Relaxed structures from a DFT study of an ordered monolayer of the amine C18H39N (R-NH2 → RNH2*, R = octadecyl) on bare rutile GeO2(110)

They can include metastable forms, forms that only their symmetry keeps from distorting, and reference structures, such as a clean host or a free molecule. Many lattices were held, and may come from another functional. Learned potentials proposed many of the starting structures, and made any amorphous part.

A slab (54 C, 32 Ge, 117 H, 3 N and 64 O atoms), relaxed in rev-vdW-DF2 with the first 48 atoms held:
270
Lattice="-9.6114 8.4022 0 -4.6508 -3.3609 0 0 0 54" pbc="T T F"
O -6.474 -0.84 1
O -4.149 0.84 1
O -10.117 4.201 1
O -7.792 5.882 1
Ge -5.311 0 2.066
Ge -2.986 1.681 2.066
Ge -11.28 3.361 2.066
Ge -8.954 5.041 2.066
O -4.167 -1.585 2.162
O -1.841 0.096 2.162
O -6.456 1.584 2.163
O -10.135 1.776 2.162
O -4.131 3.264 2.163
O -7.81 3.457 2.162
O -12.424 4.944 2.163
O -10.099 6.625 2.163
Ge -2.327 -1.681 2.459
Ge -0.002 0 2.459
Ge -8.296 1.68 2.459
Ge -5.97 3.361 2.459
O -6.474 -0.841 3.44
O -4.149 0.84 3.44
O -10.117 4.2 3.44
O -7.792 5.881 3.44
O -2.328 -1.681 4.256
O -0.002 0 4.256
O -8.296 1.68 4.256
O -5.971 3.361 4.256
Ge -6.475 -0.841 5.282
Ge -4.149 0.84 5.282
Ge -10.118 4.201 5.282
Ge -7.792 5.881 5.282
O -4.598 -0.989 5.391
O -2.272 0.692 5.391
O -6.026 0.988 5.39
O -10.566 2.372 5.391
O -3.701 2.668 5.39
O -8.241 4.053 5.391
O -11.995 4.349 5.39
O -9.669 6.029 5.39
Ge -3.49 -2.521 5.512
Ge -1.165 -0.841 5.512
Ge -7.133 2.52 5.512
Ge -4.808 4.201 5.512
O -2.328 -1.681 6.677
O -0.002 -0.001 6.677
O -8.296 1.68 6.677
O -5.971 3.36 6.677
O -6.472 -0.846 7.289
O -4.149 0.838 7.291
O -10.112 4.196 7.278
O -7.788 5.874 7.274
Ge -5.329 -0.012 8.487
Ge -2.971 1.69 8.489
Ge -11.265 3.368 8.465
Ge -8.966 5.029 8.471
O -4.198 -1.538 8.582
O -1.876 0.139 8.583
O -6.428 1.537 8.575
O -10.166 1.821 8.586
O -4.096 3.219 8.573
O -7.845 3.499 8.59
O -12.389 4.896 8.562
O -10.062 6.576 8.567
Ge -0.003 0.002 8.665
Ge -8.295 1.675 8.687
Ge -5.968 3.356 8.667
Ge -11.936 6.716 8.666
O -4.168 0.858 9.704
O -7.784 5.881 9.679
O -6.482 -0.834 9.803
O -10.122 4.198 9.777
O -4.65 -3.355 10.536
O -11.916 6.689 10.542
O -8.29 1.652 10.569
O -5.955 3.335 10.555
Ge -4.158 0.84 11.483
Ge -7.781 5.873 11.456
O -2.329 0.675 11.743
Ge -10.111 4.207 11.719
Ge -6.469 -0.873 11.799
O -4.566 -0.935 11.787
O -10.622 2.386 11.826
O -8.237 4.099 11.757
O -12.002 4.28 11.801
O -9.598 6.025 11.756
O -5.975 0.954 11.874
Ge -7.133 2.511 11.887
O -3.703 2.594 11.885
Ge -4.825 4.182 11.909
Ge -13.091 5.872 11.864
Ge -10.765 7.555 11.865
O -4.674 -3.323 13.013
O -8.337 1.712 13.03
O -11.884 6.651 13.027
O -6.002 3.368 13.054
N -6.292 -1.016 13.842
N -10.188 4.375 13.805
H -5.324 -1.364 13.905
H -10.985 5.035 13.915
H -2.455 0.415 14.125
H -8.114 4.328 14.145
H -10.435 3.444 14.166
H -8.875 5.954 14.181
H -6.347 -0.065 14.309
C -8.985 4.902 14.499
C -2.483 1.396 14.62
H -3.52 1.774 14.602
H -7.671 1.56 14.901
H -6.194 2.238 14.925
N -6.745 1.473 15.341
H -0.272 -0.034 15.678
H -4.515 -1.684 15.788
C -9.038 4.832 16.021
C -1.989 1.252 16.062
H -6.906 4.573 16.112
C -5.16 -2.468 16.233
H -9.276 3.797 16.337
H -7.424 6.258 16.26
H -9.836 5.487 16.423
H -2.604 0.467 16.539
H -6.844 -1.179 16.622
C -7.669 5.225 16.583
C -6.771 1.538 16.803
H -4.931 0.443 16.902
H -4.733 2.197 16.984
H -7.425 0.728 17.181
H -7.203 2.482 17.198
C -5.361 1.359 17.35
H -12.505 4.783 17.486
H -2.771 -1.858 17.58
C -4.8 -2.604 17.714
H -5.525 4.354 18.034
C -12.917 5.669 18.006
H -0.683 -0.115 18.143
C -7.536 5.126 18.104
H -10.259 2.749 18.198
H -5.189 -1.722 18.262
H -7.991 4.178 18.452
C -6.074 5.168 18.549
H -8.11 5.936 18.593
H -3.369 0.228 18.839
C -5.257 1.278 18.872
H -3.217 1.981 18.944
H -5.858 0.422 19.241
C -3.806 1.123 19.325
H -5.7 2.181 19.335
H -10.682 4.637 19.36
C -12.631 5.572 19.506
H -10.63 6.399 19.475
H -8.585 0.71 19.925
H -13.149 4.682 19.916
C -11.149 5.502 19.868
H -3.478 -1.96 20.017
H -8.502 2.468 20.062
C -5.866 5.034 20.057
C -9.041 1.577 20.443
H -6.4 4.135 20.424
H -10.985 2.531 20.577
H -1.692 0.009 20.69
H -6.225 -1.595 20.802
C -3.602 1.014 20.834
H -4.158 0.139 21.224
C -2.124 0.89 21.204
H -8.974 4.44 21.25
H -4.039 1.898 21.337
C -10.911 5.398 21.376
H -8.9 6.2 21.375
H -6.89 0.45 21.811
H -11.445 4.51 21.769
C -9.435 5.309 21.76
C -8.806 1.45 21.947
H -6.779 2.208 21.927
H -11.372 6.27 21.881
C -7.329 1.33 22.321
H -4.705 3.928 22.332
H -9.248 2.323 22.465
H -9.56 8.185 22.533
H -4.49 -1.819 22.64
C -1.864 0.778 22.704
C -5.03 -2.698 23.048
H -2.405 -0.101 23.108
H -7.279 4.214 23.141
H -2.296 1.657 23.221
C -9.205 5.194 23.267
H -7.185 5.973 23.257
C -7.729 5.089 23.649
H -5.171 0.221 23.694
H -9.748 4.31 23.655
C -7.09 1.217 23.827
H -5.065 1.98 23.806
H -9.657 6.067 23.777
H -7.639 0.338 24.22
C -5.613 1.101 24.202
H -7.532 2.095 24.337
H -12.456 4.607 24.396
C -4.765 -2.803 24.548
H -12.353 6.367 24.495
C -12.894 5.49 24.903
H -0.654 -0.321 24.955
H -5.569 3.997 25.021
H -5.201 -1.923 25.061
H -10.125 2.395 25.131
C -7.493 4.979 25.155
H -8.036 4.096 25.549
C -6.015 4.874 25.529
H -3.456 -0.003 25.579
C -5.375 0.992 25.707
H -3.35 1.756 25.681
H -7.942 5.854 25.664
H -5.922 0.113 26.102
C -3.897 0.88 26.082
H -5.818 1.871 26.215
H -10.721 4.404 26.277
C -12.643 5.394 26.407
H -10.621 6.164 26.369
H -13.187 4.518 26.813
C -11.165 5.288 26.776
H -3.473 -2.125 26.908
H -8.492 0.432 26.882
H -8.402 2.192 26.985
C -5.767 4.77 27.034
C -8.935 1.309 27.393
H -6.304 3.887 27.435
H -6.282 -1.817 27.539
H -1.735 -0.215 27.456
H -10.864 2.285 27.544
C -3.654 0.781 27.588
H -4.2 -0.094 27.993
C -2.174 0.671 27.954
H -4.092 1.665 28.091
H -8.992 4.223 28.165
H -8.907 5.985 28.24
C -10.922 5.199 28.282
H -6.736 0.254 28.71
H -11.458 4.319 28.689
C -9.443 5.108 28.655
H -6.659 2.013 28.811
H -11.372 6.079 28.78
C -8.664 1.212 28.895
C -7.174 1.127 29.229
H -4.534 3.686 29.309
H -9.59 8.045 29.324
H -4.57 -1.955 29.369
H -9.109 2.086 29.408
C -1.917 0.591 29.458
C -5.08 -2.832 29.81
H -2.432 -0.297 29.876
H -2.375 1.467 29.956
H -7.26 4.085 30.041
H -7.197 5.847 30.134
C -9.202 5.034 30.162
C -7.722 4.96 30.539
H -9.73 4.151 30.573
C -6.891 1.032 30.728
H -9.661 5.914 30.651
H -5.81 0.959 30.932
H -7.376 0.146 31.17
C -4.814 -2.873 31.314
H -7.276 1.916 31.262
H -13.348 5.452 31.533
H -5.192 -1.962 31.807
H -0.663 -0.375 31.783
H -5.541 3.875 31.946
H -10.087 2.285 32.036
C -7.478 4.876 32.046
C -5.996 4.769 32.403
H -8.022 4.004 32.454
H -7.918 5.764 32.535
H -5.842 4.706 33.491

A slab (54 C, 32 Ge, 117 H, 3 N and 64 O atoms), relaxed in rev-vdW-DF2 with the first 48 atoms held:
270
Lattice="4.6508 3.3609 0 -7.286 10.0826 0 0 0 54" pbc="T T F"
O 0.502 4.201 1
O 2.828 5.882 1
O -3.141 9.242 1
O -0.815 10.923 1
Ge -0.66 3.361 2.066
Ge 1.665 5.041 2.066
Ge -4.303 8.402 2.066
Ge -1.978 10.083 2.066
O 0.484 1.776 2.162
O 2.809 3.457 2.162
O -1.805 4.944 2.163
O 0.52 6.625 2.163
O -3.159 6.818 2.162
O -0.833 8.498 2.162
O -5.448 9.986 2.163
O -3.123 11.666 2.163
Ge 2.324 1.68 2.459
Ge 4.649 3.361 2.459
Ge -1.319 6.722 2.459
Ge 1.006 8.402 2.459
O 0.502 4.2 3.44
O 2.827 5.881 3.44
O -3.141 9.242 3.44
O -0.816 10.922 3.44
O 2.323 1.68 4.256
O 4.649 3.361 4.256
O -1.32 6.722 4.256
O 1.006 8.402 4.256
Ge 0.502 4.2 5.282
Ge 2.827 5.881 5.282
Ge -3.141 9.242 5.282
Ge -0.816 10.922 5.282
O 0.053 2.372 5.391
O 2.378 4.053 5.391
O -1.375 4.349 5.39
O 0.95 6.029 5.39
O -3.59 7.413 5.391
O -1.264 9.094 5.391
O -5.018 9.39 5.39
O -2.693 11.07 5.39
Ge 1.161 0.84 5.512
Ge 3.486 2.52 5.512
Ge -2.482 5.881 5.512
Ge -0.157 7.562 5.512
O 2.323 1.68 6.677
O 4.649 3.36 6.677
O -1.32 6.721 6.677
O 1.006 8.402 6.677
O -1.825 2.526 7.278
O 0.497 4.204 7.274
O -3.144 9.243 7.29
O -0.817 10.923 7.291
Ge -0.676 3.352 8.473
Ge 1.677 5.054 8.463
Ge -4.288 8.412 8.489
Ge -1.996 10.07 8.489
O 0.447 1.826 8.57
O 2.774 3.504 8.562
O -1.775 4.9 8.589
O 0.552 6.583 8.581
O -3.19 6.864 8.574
O -0.869 8.543 8.57
O -5.419 9.94 8.585
O -3.09 11.62 8.58
Ge 2.324 1.678 8.667
Ge 4.644 3.363 8.664
Ge -1.322 6.726 8.673
Ge 1.003 8.404 8.673
O 0.506 4.213 9.678
O -0.804 10.904 9.704
O 2.818 5.88 9.778
O -3.135 9.232 9.808
O 4.621 3.381 10.539
O -4.96 11.755 10.541
O -1.336 6.752 10.558
O 0.989 8.416 10.556
Ge 0.504 4.213 11.453
Ge -0.822 10.927 11.482
O 0.068 2.434 11.724
Ge -1.815 2.531 11.729
O 2.311 4.066 11.82
O -1.318 4.345 11.756
O 0.949 5.971 11.838
O -5.054 9.338 11.782
Ge -3.149 9.258 11.811
O -2.645 11.082 11.767
Ge 1.136 0.843 11.856
Ge 3.471 2.522 11.872
Ge -2.485 5.883 11.877
O -3.662 7.435 11.888
Ge -0.164 7.563 11.906
O -1.265 9.169 11.892
O 4.587 3.427 13.026
O -1.343 6.736 13.039
O 1.06 8.327 13.029
O -4.964 11.723 13.018
N -1.614 2.439 13.817
N -3.394 9.506 13.84
H -4.195 10.172 13.788
H 3.41 4.833 13.925
H 0.303 3.254 13.992
H -1.708 10.78 14.115
H -1.043 4.428 14.201
H 2.096 5.874 14.228
H -3.694 8.617 14.31
H -3.929 6.337 14.413
C -0.687 3.417 14.453
C -2.377 10.148 14.72
H -2.498 6.93 14.789
N -3.464 6.886 15.154
H -1.768 9.353 15.181
H -3.694 11.763 15.21
C -3.08 11.023 15.757
C -0.534 3.288 15.965
H 1.412 4.244 16.067
H -3.102 5.01 16.115
H 0.034 5.364 16.061
H -6.031 8.954 16.101
H -0.135 2.291 16.233
H -3.781 10.4 16.346
H -1.523 3.389 16.448
C -3.446 6.039 16.358
C 0.393 4.401 16.476
H 0.169 9.296 16.737
C -2.129 11.757 16.697
H 3.888 3.399 17.002
H -1.61 6.967 16.985
H -1.559 11.03 17.307
C -2.56 6.632 17.449
H -3.579 8.544 17.493
C -2.871 12.727 17.619
H 0.543 6.679 17.923
C 0.466 4.525 18.003
H 2.124 5.916 18.143
H -5.81 10.61 18.073
H -2.287 5.841 18.17
C -3.199 7.792 18.209
H -3.663 12.18 18.169
H 1.045 3.683 18.426
H -0.557 4.437 18.417
C 1.065 5.86 18.457
H -1.4 8.911 18.648
C -6.607 10.068 18.622
H -4.086 7.413 18.756
H -0.53 1.755 18.938
C -2.243 8.451 19.202
H -6.087 9.306 19.234
H -3.376 10.282 19.442
C -0.049 0.963 19.545
H -1.792 7.673 19.85
H 0.787 8.267 19.781
H -2.202 4.342 20.011
C 0.972 6.121 19.961
H 1.721 2.096 20.061
H 3.776 3.796 20.064
C -2.912 9.505 20.081
H -0.073 5.961 20.293
C 1.405 7.539 20.343
H 1.586 5.383 20.511
H -1.127 10.649 20.52
C 0.875 1.602 20.581
H -3.746 9.034 20.638
H -0.251 3.429 20.861
C -1.955 10.162 21.074
H -5.956 10.891 21.205
H -3.105 11.975 21.353
C 0.18 2.622 21.483
H -3.571 6.629 21.62
H -1.484 9.379 21.701
C 1.305 7.846 21.837
H -1.9 6.096 21.854
H -0.678 2.141 21.994
H 1.991 3.68 22.016
C -2.633 11.191 21.976
C -2.941 5.918 22.19
H 0.265 7.667 22.177
H -2.712 3.775 22.403
H -5.498 8.967 22.428
C 1.115 3.233 22.527
H -3.462 10.703 22.528
H 0.037 5.097 22.752
C -1.679 11.841 22.977
H 1.524 2.431 23.171
H 4.456 3.57 23.262
C 0.447 4.297 23.398
H -3.281 8.375 23.492
H -1.211 11.054 23.6
C -3.046 6.229 23.683
H -1.606 7.845 23.709
H -0.424 3.852 23.92
H 2.272 5.343 23.903
C -2.357 12.866 23.883
H -4.086 6.045 24.02
C -2.645 7.659 24.048
H -2.413 5.518 24.25
H -5.221 10.638 24.338
C 1.394 4.914 24.427
H -3.187 12.377 24.431
H 0.343 6.796 24.629
C -6.054 10.152 24.886
H 1.798 4.118 25.082
H 0.082 1.883 25.173
C 0.741 5.997 25.285
H -2.987 10.095 25.387
C -2.744 7.948 25.547
H -5.589 9.364 25.509
H -1.309 9.567 25.587
C 0.554 1.096 25.793
H -2.077 3.674 25.782
H -0.136 5.57 25.81
H -3.782 7.756 25.886
C -2.345 9.374 25.93
H -2.106 7.231 26.099
H -0.277 0.606 26.34
H 2.343 2.224 26.252
C 1.696 6.611 26.309
H 0.655 8.498 26.517
C 1.508 1.74 26.797
H 2.097 5.812 26.963
H 0.398 3.577 27.084
C 1.053 7.697 27.17
H -2.679 11.79 27.285
C -2.436 9.644 27.433
H -5.315 11.032 27.419
H -5.653 7.9 27.483
C 0.832 2.767 27.703
H -1.762 5.369 27.656
H 0.175 7.273 27.699
H -3.471 9.445 27.776
C -2.038 11.067 27.825
H -1.792 8.923 27.973
H -0.027 2.292 28.219
H 2.651 3.812 28.233
C -2.635 4.941 28.189
H -3.678 6.825 28.433
C 1.772 3.371 28.746
H -2.226 4.135 28.831
H 0.718 5.247 28.969
C -3.262 6.02 29.071
H -7.006 10.12 29.159
C -2.127 11.339 29.328
H 2.171 2.563 29.39
H -5.333 9.584 29.367
H -1.43 7.074 29.514
C 1.108 4.438 29.617
H 0.526 8.952 29.621
C -6.37 9.402 29.71
H -3.164 11.153 29.674
H -1.491 10.615 29.873
H 0.223 4 30.118
C -2.273 6.622 30.07
H 2.947 5.438 30.17
H -3.33 8.501 30.412
C 2.042 5.035 30.669
H -1.832 5.809 30.676
H 1.033 6.94 30.835
C -2.902 7.666 30.991
C -6.467 9.675 31.21
H 2.401 4.231 31.34
C 1.396 6.14 31.507
H -6.191 10.714 31.453
H -3.717 7.223 31.589
H -2.843 12.869 31.576
H -2.164 8.087 31.692
H -5.799 9.007 31.778
H 0.499 5.737 32.012
H -1.404 3.795 32.064
C -2.302 3.37 32.546
H -2.78 4.173 33.129
H 2.691 5.959 33.255

A slab (54 C, 32 Ge, 117 H, 3 N and 64 O atoms), relaxed in rev-vdW-DF2 with the first 48 atoms held:
270
Lattice="1.0078 8.4022 0 -8.2938 1.6804 0 0 0 54" pbc="T T F"
O -4.149 0.84 1
O -1.823 2.521 1
O 0.502 4.201 1
O -5.466 7.562 1
Ge -2.986 1.681 2.066
Ge -0.66 3.361 2.066
Ge -6.629 6.722 2.066
Ge -4.303 8.402 2.066
O -6.456 1.584 2.163
O -4.131 3.264 2.163
O -7.81 3.457 2.162
O -1.805 4.944 2.163
O -5.484 5.137 2.162
O 0.52 6.625 2.163
O -3.159 6.818 2.162
O -0.833 8.498 2.162
Ge -0.002 0 2.459
Ge -5.97 3.361 2.459
Ge -3.645 5.041 2.459
Ge -1.319 6.722 2.459
O -1.823 2.52 3.44
O 0.502 4.2 3.44
O -5.466 7.561 3.44
O -3.141 9.242 3.44
O -0.002 0 4.256
O -5.971 3.361 4.256
O -3.645 5.041 4.256
O -1.32 6.722 4.256
Ge -1.824 2.52 5.282
Ge 0.501 4.2 5.282
Ge -5.467 7.561 5.282
Ge -3.141 9.242 5.282
O -2.272 0.692 5.391
O 0.053 2.372 5.391
O -3.701 2.668 5.39
O -1.375 4.349 5.39
O -5.915 5.733 5.391
O -3.59 7.413 5.391
O -7.344 7.71 5.39
O -5.018 9.39 5.39
Ge -7.133 2.52 5.512
Ge -4.808 4.201 5.512
Ge -2.482 5.881 5.512
Ge -0.157 7.562 5.512
O -5.971 3.36 6.677
O -3.645 5.041 6.677
O -1.32 6.721 6.677
O 1.006 8.402 6.677
O -1.814 2.506 7.285
O -7.784 5.869 7.283
O -5.46 7.548 7.281
O -3.132 9.231 7.283
Ge -2.967 1.686 8.48
Ge -0.673 3.343 8.477
O -1.772 4.889 8.549
Ge -6.612 6.725 8.479
Ge -4.316 8.385 8.473
O -6.423 1.529 8.558
O -4.09 3.214 8.556
O -7.839 3.495 8.599
O -5.514 5.176 8.601
O 0.56 6.575 8.56
O -3.189 6.857 8.597
O -0.863 8.538 8.6
Ge -5.963 3.348 8.663
Ge -3.638 5.031 8.68
Ge -1.312 6.708 8.658
Ge -7.282 10.073 8.681
O -4.162 0.86 9.69
O 0.481 4.213 9.692
O -1.828 2.53 9.796
O -5.468 7.567 9.782
O -5.925 3.296 10.544
O -1.285 6.656 10.536
O -3.603 4.986 10.559
O -7.258 10.042 10.561
Ge -7.784 5.857 11.469
Ge -3.13 9.225 11.464
O -2.312 0.668 11.735
O -5.963 5.704 11.714
O -3.558 7.449 11.744
Ge -5.452 7.525 11.749
O 0.09 2.398 11.76
Ge -1.793 2.489 11.768
O -7.331 7.629 11.805
Ge -7.104 2.495 11.889
O -3.679 2.581 11.896
Ge -4.805 4.174 11.877
O -1.298 4.298 11.907
Ge -2.457 5.867 11.885
Ge -0.151 7.519 11.87
O -4.947 9.346 11.852
O -5.96 3.35 13.047
O -3.677 5.076 13.016
O -1.319 6.728 13.037
O 0.998 8.392 13.027
H -1.15 1.205 13.753
N -1.669 2.115 13.827
H -4.502 6.678 13.828
N -5.317 7.322 13.772
H -7.385 6.959 14.037
H -2.638 1.927 14.12
H -5.009 1.992 14.232
H -5.035 8.24 14.2
H -6.288 5.589 14.421
H 0.003 3.176 14.508
C -6.432 6.678 14.515
H -3.045 9.008 14.516
H -1.451 5.061 14.75
N -4.827 1.187 14.856
C -1.003 2.933 14.879
H -2.852 4.047 14.965
C -1.806 4.169 15.294
H -6.543 9.267 15.644
H 0.171 6.809 15.68
H -0.86 2.266 15.751
C -6.487 7.115 15.972
H -4.946 3.712 16.071
H -6.438 2.774 16.185
C -7.129 8.489 16.168
C -4.644 1.579 16.262
H -5.47 7.095 16.41
H -3.574 1.728 16.526
H -7.071 6.364 16.53
C -5.413 2.854 16.594
H -3.546 5.676 16.743
H -2.024 6.572 16.725
C -1.788 4.422 16.803
H -3.999 9.159 16.908
H -0.748 4.48 17.178
C -2.531 5.702 17.188
H -2.248 3.56 17.326
H -0.672 8.478 17.423
H -0.113 0.901 17.48
C -7.276 8.827 17.648
C 0.316 8.472 17.927
H -7.149 4.469 17.989
H -5.575 5.269 18.041
C -5.469 3.112 18.102
H -6.276 8.838 18.127
H 0.458 6.334 18.15
H -4.441 3.107 18.517
C -6.151 4.429 18.47
H -5.997 2.274 18.594
H -4.324 7.273 18.596
C -2.646 5.912 18.7
H -2.748 8.072 18.667
H -3.202 5.065 19.145
C -3.329 7.225 19.082
H -2.548 1.687 19.247
H -1.635 5.879 19.154
H -0.971 2.482 19.331
C -0.88 0.32 19.421
C -1.561 1.645 19.751
H 0.322 4.349 19.81
H -8.185 1.964 19.922
H -6.389 6.809 19.897
H -0.458 7.891 19.858
C -6.315 4.646 19.975
C -6.987 5.977 20.317
H -6.903 3.815 20.407
H -5.174 8.79 20.442
H -4.606 1.184 20.526
H -5.322 4.6 20.464
C -3.502 7.424 20.588
C -4.186 8.745 20.943
H -4.087 6.582 21.007
H -3.419 3.219 21.106
H -2.512 7.378 21.083
H -1.843 4.013 21.19
C -1.75 1.853 21.252
C -2.43 3.172 21.605
H -0.551 5.896 21.641
H -2.338 1.012 21.667
H -7.266 8.363 21.73
H -0.762 1.803 21.753
C -7.183 6.2 21.817
H -7.778 5.368 22.239
C 0.432 5.849 22.15
H -7.056 1.922 22.282
H -6.199 6.154 22.325
H -5.481 2.717 22.366
C -4.377 8.958 22.445
C -6.07 1.88 22.787
H -4.966 8.12 22.864
H -3.391 8.915 22.95
H -4.285 4.735 22.959
C -2.614 3.37 23.108
H -2.71 5.531 23.052
H -3.2 2.528 23.522
C -3.298 4.688 23.463
H -1.435 7.437 23.483
H -1.626 3.323 23.607
C 0.234 6.069 23.65
H 0.141 8.231 23.577
C -0.451 7.392 23.991
H -7.937 3.462 24.128
H -0.357 5.231 24.069
H -6.363 4.261 24.209
H -7.076 7.706 24.158
C -6.263 2.099 24.288
C -6.95 3.422 24.63
H -5.842 9.663 24.709
H -5.277 2.058 24.792
H -5.169 6.244 24.81
H -3.598 7.048 24.894
C -3.491 4.888 24.965
C -4.182 6.206 25.313
H -2.324 8.964 25.348
H -1.757 1.36 25.432
H -4.076 4.044 25.378
H -2.505 4.846 25.469
C -0.649 7.599 25.493
C -2.342 0.516 25.847
H -1.237 6.757 25.906
H -0.532 3.301 25.997
H 0.336 7.553 25.999
C -7.138 3.634 26.133
H -7.259 5.795 26.062
C -7.832 4.949 26.487
H -7.717 2.789 26.552
H -6.149 3.597 26.632
H -6.055 7.766 26.645
H -4.487 8.575 26.715
C -4.373 6.418 26.814
C -5.067 7.737 27.147
H -4.217 2.059 27.242
H -4.955 5.576 27.235
H -2.652 2.875 27.29
H -3.386 6.384 27.316
C -2.526 0.715 27.352
C -3.218 2.026 27.72
H -1.535 0.673 27.847
H -2.095 8.268 27.765
H -1.418 4.804 27.862
H 0.139 5.637 27.909
C 0.289 3.479 27.993
C -0.42 4.787 28.345
H -0.275 2.627 28.421
H -6.378 1.723 28.498
H -7.011 5.137 28.481
H -6.939 9.318 28.467
C -5.258 7.974 28.645
C -5.948 9.302 28.958
H -3.59 4.383 29.115
H -5.843 7.142 29.08
H -4.272 7.946 29.149
C -3.372 2.231 29.227
H -5.12 3.502 29.158
C -4.101 3.524 29.592
H -3.913 1.369 29.662
H -2.37 2.225 29.7
H -2.328 6.317 29.738
C -0.586 5.009 29.849
H -0.777 7.184 29.793
C -1.32 6.308 30.185
H -1.13 4.151 30.285
H 0.411 5.009 30.329
C -6.111 9.563 30.455
H -7.601 2.133 30.648
H -6.727 8.783 30.931
H -4.618 5.911 30.993
H -5.133 9.568 30.963
C -4.205 3.769 31.098
H -6.074 4.89 31.059
H -1.435 6.443 31.272
C -5.045 4.999 31.442
H -3.19 3.879 31.522
H -4.642 2.877 31.582
H -5.108 5.158 32.529
